Crystal	System	Theory	Remark	Mean Bader charge of O [e]
wz-BeO with a cation-site Mg concentration of 4.17%	fully relaxed, single Be46Mg2O48 SQS	r2SCAN+rVV10	-	-1.75
monoclinic P21/c phase of Hf0.5Zr0.5O2 with 1.56% uncompensated vacancies on the O sublattice	in-plane cell vectors of the polar phase's (111) plane scaled by -2% biaxial strain, own orientation of lowest energy, one special quasi-random Hf16Zr16O63 cell	r2SCAN+rVV10	the monoclinic phase is strongly distorted	-1.35